{"formula": "AsBa₂N₂", "sg": "C2/m", "xc": "r2SCAN+rVV10", "quadrupole coupling size (As) [MHz]": 42.9, "highest NQR line (As) [MHz]": 23.1, "field gradient Vzz (N) [×10²¹ V/m²]": 8.33, "field gradient's asymmetry (N)": 0.10, "quadrupole coupling size (N) [MHz]": 4.11, "highest NQR line (N) [MHz]": 3.19}
{"formula": "CsK3In2Cl6", "sg": "C2/m", "xc": "HSE06", "calculated least direct gap [eV]": 4.28, "calculated band gap with spin-orbit coupling [eV]": 4.23}
{"formula": "GeRhRuV", "sg": "I-4m2", "case": "99Ru Mössbauer spectroscopy", "xc": "r2SCAN", "isomer shift against Ru metal (Ru) [mm/s]": -0.36, "quadrupole coupling (Ru) [mm/s]": 0.23, "field gradient Vzz (Ru) [×10²¹ V/m²]": 3.03, "field gradient's asymmetry (Ru)": 0.98}
{"formula": "Ag₂Au₇Ga₂", "sg": "Immm", "xc": "r2SCAN", "interband ε2 (0.5 eV)": 138, "interband ε2 (0.75 eV)": 74, "interband ε2 (1 eV)": 50, "interband ε2 (1.25 eV)": 35, "interband ε2 (1.5 eV)": 23, "interband ε2 (2 eV)": 11}
{"formula": "AgSe₂Te₃Y₆", "sg": "C2/m", "xc": "r2SCAN+rVV10", "mean Bader charge (Ag) [e]": -2.30, "mean Bader charge (Y) [e]": 1.68, "mean Bader charge (Te) [e]": -1.50, "mean Bader charge (Se) [e]": -1.63}
{"formula": "AgTeO4", "sg": "C2/c", "xc": "r2SCAN", "electron density of states mass [m_e]": 2.2, "effective density of conduction states at 300 K [per cm³]": 8.3e+19, "distance to the next conduction band of its spin [eV]": 0.21, "hole mass [m_e]": 3.2, "hole density of states mass [m_e]": 8.7, "effective density of valence states at 300 K [per cm³]": 6.4e+20}
{"formula": "Ca₃Cu₂O₆Sr", "sg": "Cm", "xc": "r2SCAN", "net moment [μB/atom]": 0.0}
{"formula": "AuRbTe₃Y", "sg": "Cmcm", "xc": "r2SCAN+rVV10", "mean Bader charge (Rb) [e]": 0.79, "mean Bader charge (Y) [e]": 1.84, "mean Bader charge (Au) [e]": -0.41, "mean Bader charge (Te) [e]": -0.74}